First-principles data

Crystal & Space group & Case & Functional & Remark & E$_{form}$ (E$_{F}$ at midgap) [eV] \\
\hline
6H-RbMgF$_{3}$ & - & Li on the Mg site (Li$_\text{Mg}$), site 4f at 1/3 2/3 0.65, in the growth that favours it most & r2SCAN with HSE06 band edges & further charges may be stable & -1.53 \\
Cu$_{2}$CdSiSe$_{3}$S & Cm, No. 8 & Al on the Si site (Al$_\text{Si}$), in the growth that favours it most & r2SCAN with HSE06 band edges & - & 0.43 \\
Au$_{2}$O(SeO$_{3}$)$_{2}$ & Pba2, No. 32 & H interstitial (H$_\text{i}$), in equilibrium with the phases into which the crystal would decompose & r2SCAN+rVV10 with HSE06 band edges & - & 0.26 \\
tetragonal Ag₂GaBO₄ & I4̄ & Ho substitutional on Ag, site 2a at 0 0 0, in equilibrium with the phases into which the crystal would decompose & r2SCAN with HSE06 band edges & further charges may be stable & 1.71 \\
CsRb2CdH5 & I4/mcm & interstitial Cd, in equilibrium with the phases into which the crystal would decompose & r2SCAN with HSE06 band edges & further charges may be stable & 2.28 \\
KCuZrS$_{3}$ & Cmcm, No. 63 & vanadium on the Zr site, in the growth that favours it most & r2SCAN with HSE06 band edges & - & 0.61 \\
Sr$_{2}$CaO$_{3}$ & P$\bar{3}$m1, No. 164 & O vacancy (V$_\text{O}$), site 2d at 1/3 2/3 0.85, in the growth that favours it most & r2SCAN with HSE06 band edges & further charges may be stable & -0.45 \\
monoclinic La$_{2}$SiO$_{5}$ & - & La self-interstitial (La$_\text{i}$), in the growth that favours it most & r2SCAN with HSE06 band edges & - & 1.60 \\
Ca2TiSnSi2O10 & P-1 & La on Ca's site, in the growth that favours it most & r2SCAN with HSE06 band edges & further charges may be stable & -0.62 \\
Te$_{2}$Se & P6$_{3}$mc, No. 186 & Cl on the Se site (Cl$_\text{Se}$), in the growth that favours it most & r2SCAN+rVV10 with HSE06 band edges & - & 0.12 \\
Zn$_{3}$BeTe$_{4}$ & P$\bar{4}$3m, No. 215 & Zn self-interstitial (Zn$_\text{i}$), in the growth that favours it most & r2SCAN+rVV10 with HSE06 band edges & further charges may be stable & 2.90 \\
ordered AgAlTe$_{0.5}$S$_{1.5}$ & C2, No. 5 & H interstitial (H$_\text{i}$), in the growth that favours it most & r2SCAN with HSE06 band edges & - & 1.58 \\